Calculated properties

Formula; Symmetry; System; Method; Average DOS within approximately ±0.4 eV of the Fermi level [states/eV per atom]
Sc8C3Se4O; R-3m; neutral H interstitial, 32-atom cell; HSE06; 0.255
La4GeTe3; Cmmm; S substituting for Te (site 2 of 2), 1 in 12; PBEsol; 0.458
Pt6LaGe3Si; P-6m2; Au on the Pt site (11-fold site), 1-in-18 replacement; PBEsol; 0.415
W2VGeSi5; I4mm; Mo on the vanadium site, 1-in-4 replacement; HISS; 0.183
Sc4RuRh2Sn; R-3m; -; r2SCAN+SOC; 0.459
Sc8CN3S3; R-3m; neutral C-on-N antisite, 60-atom cell; mBEEF; 0.319
Mo8WNb2; C2/m; -; HSE06; 0.400
ZnRh6Ir; P4/mmm; neutral Rh vacancy (next to 8 Rh and 4 Zn), 32-atom host supercell; HSE06; 0.682
Nb6Ta; I4/mmm; neutral Ta vacancy, 35-atom host supercell; r2SCAN+SOC; 1.305
WNbTa2S8; Pmm2; neutral Ta vacancy (site 2 of 2), 24-atom host supercell; MS-B86bl; 0.489
IrLaSiN; P4/nmm; -; HSE12s+SOC; 0.251
La2PTe; R3m; -; LDA; 0.517
Hf8C4N; R-3m; Bi on the Hf site (3-fold site), 1-in-16 replacement; optB88-vdW; 0.420
Rb2Mo3As3; P-6m2; Cs substituting for Rb (site 1 of 2), 1 in 8; HSE06; 0.308
Ga4PdPt3Ba2; C222; neutral Pd antisite on the Ga site (site 1 of 3), 30-atom host supercell; r2SCAN; 0.478
InTl2Fr; P2_1/m; neutral Tl vacancy (site 2 of 2), 32-atom host supercell; PBEsol; 0.487